{"formula": "(101) surface of α-cristobalite SiO2 with 4.9 Q³ silanols/nm²", "case": "band of the bend of OH bonded to Si (mixed with the Si-O stretch of OH bonded to Si; motion of the slab's own bonds; one mode per cell) at the reacting site before the step O-H* + GaMe3 → O-GaMe2* + CH4, simulation cell of 1.6 nm²", "xc": "GGA-PBEsol", "remark": "not checked against measurements", "infrared band strength per cell for out-of-plane polarisation [km/mol]": 11}